First-principles data

Q: What does HSE06 hybrid DFT give for the (11-20) facet of Na$_{2}$SrO$_{2}$ (space group P-3m1) (thickness t = 11.2 Å)?
A: The IP is 4.3 eV.

Q: What does r2SCAN meta-GGA give for the (11-20) facet of La$_{2}$PdNiSb$_{2}$ (space group P-6m2) (thickness t = 9.0 Å)?
A: The γ$_{surf}$ is 1.1 J m⁻².

Task: estimate the optB88-vdW result for the (100) facet of Ir$_{8}$Rh (space group I4/mmm) (thickness t = 16.2 Å).
Answer: WF 4.6 eV

Task: estimate the PET-OMat-S (machine-learned potential) result for the (100) facet of NaBeP (space group P4/nmm) (thickness t = 13.1 Å).
Answer: γ$_{surf}$ 0.5 J m⁻²

Q: What does r2SCAN meta-GGA give for neutral antisite Cu on the Al sublattice (next to 4 Al and 8 Cu) in Cu$_{7}$GaAl$_{4}$ (space group P-1) (24-atom host supercell, chemical potentials taken from the elemental phases) (remark: doubtful)?
A: The energy of formation is 0.1 eV.

Q: What does r2SCAN+D3(BJ) give for TiS (space group P-6m2)?
A: The D(E) averaged from about 0.4 eV below to about 0.4 eV above E$_{F}$ is 0.257 states/eV per atom.

Task: estimate the DFT (PBEsol) result for the (110) facet of PtNi$_{8}$ (space group I4/mmm) (thickness t = 10.6 Å).
Answer: WF 5.1 eV

Task: estimate the DFT (PBEsol) result for TaNbCo4Ga2 (space group P4/mmm).
Answer: crystallographic density D$_{x}$ 10.62 g/cm3, mean nearest-neighbor separation 2.543 Å, avg. distance from Ta to its 8 NNs 2.542 Å and avg. distance from Nb to its 8 NNs 2.548 Å